Simulation summary

Experimentally, ZnSnP2 (I-42d) has a formation enthalpy of -86.6 kJ/mol. r²SCAN+rVV10 gives trigonal zinc tin phosphide (ZnSnP<sub>2</sub>) (space group P-3m1, trigonal) a ΔE<sub>f</sub> of -0.16 eV atom⁻¹. r2SCAN predicts that tetragonal La<sub>10</sub>Os<sub>7</sub>Ir<sub>3</sub>Si<sub>10</sub> (space group P-4m2, tetragonal) has a ΔE<sub>f</sub> of -0.81 eV atom⁻¹. r2SCAN gives Ca6Sc15Th2HfO32 (space group Pm) a crystal density of 5.12 g/cm^3, an energy above the convex hull of competing phases of 90 meV per atom, a cohesion energy of 6.83 eV atom⁻¹ and a DOS(E<sub>F</sub>) of 0.22 per eV per atom. HSE06 gives Pt4Br7F9 (space group P2) a computed minimum direct band gap of 2.29 eV and a computed E<sub>g</sub>^SOC of 2.20 eV. r2SCAN predicts that tetragonal Rh<sub>2</sub>FeGa (space group P4/mmm, tetragonal) has a G-modulus of 88 GPa and a Young's modulus of elasticity of 232 GPa. r2SCAN gives ilmenite-type ZnGeO3 (space group R-3) a crystal density of 6.24 g/cm^3, an energy above the convex hull of competing phases of 16 meV per atom and a cohesion energy of 4.50 eV atom⁻¹. PBEsol gives TaMo4C5 (space group P63/mmc) a G-modulus of 224 GPa and a Young's modulus of elasticity of 557 GPa. r2SCAN predicts that trigonal GdZr<sub>2</sub>N<sub>3</sub> (space group P-3m1, trigonal) has a bulk modulus of 226 GPa. optB86b-vdW predicts that triclinic GaSnSbSiS<sub>6</sub> (space group P-1, triclinic) has a cell volume per atom of 24.9 Å^3/atom. r2SCAN gives tetragonal ZrPt<sub>12</sub> (space group I4/mmm, tetragonal) a crystal density of 18.61 g/cm^3, an energy above the convex hull of competing phases of 244 meV per atom, a cohesion energy of 5.81 eV atom⁻¹ and a DOS(E<sub>F</sub>) of 0.91 per eV per atom. HSE06 gives hexagonal magnesium sulfide (MgS) (space group P6<sub>3</sub>/mmc, hexagonal) a computed minimum direct band gap of 4.71 eV. r²SCAN+rVV10 predicts that Th3ZrNi4Sn4 (space group P-43m) has a bulk modulus of 113 GPa.